crystal  system  method  remark  result
a-InGaZnO$_{4}$ (low density, 4.75 g/cc)  Zn atom (bonded to 4 O; 2.36 Å from the defect) at interstitial H (charge -1; as H on metal; nearest metals Ga at 1.6 Å, Zn at 2.4 Å, Ga at 3.3 Å, Zn at 3.4 Å and Zn at 3.5 Å)  r2SCAN  such values missed their lab check; a learned potential made the glass; usually not the lowest form at this charge  ⁶⁷Zn NQCC (C_Q) -27.6 MHz; asymmetry parameter of the nuclear quadrupole interaction 0.72
amorphous In-Zn oxide (In:Zn = 1:3)  Zn atom (bonded to 4 O; to 5 O without the defect; 2.49 Å from the defect) at an O vacancy (charge +2; the missing O was bonded to 2 In and 2 Zn; nearest metals In at 2.2 Å, Zn at 2.5 Å, Zn at 2.5 Å, In at 2.7 Å and In at 3.2 Å)  HSE06 on r2SCAN geometries  such values missed their lab check; a learned potential made the glass  ⁶⁷Zn NQCC (C_Q) 57.2 MHz
amorphous multicomponent oxide with In, Ga and Zn cations in a mole ratio of 1:1:4  Zn atom (neighbours O at 1.92, 1.96 and 1.98 Å; H at 1.74 Å; nearest metal Zn at 2.80 Å; 1.74 Å from the defect) at an O vacancy holding one H (charge +1; as H on metal; the missing O was bonded to 4 Zn; nearest metals Zn at 2.0 Å, Zn at 2.0 Å, Zn at 2.0 Å, Zn at 3.0 Å and Zn at 3.4 Å)  HSE06 on r2SCAN geometries  such values missed their lab check; a learned potential made the glass  ⁶⁷Zn NQCC (C_Q) -12.8 MHz; asymmetry parameter of the nuclear quadrupole interaction 0.36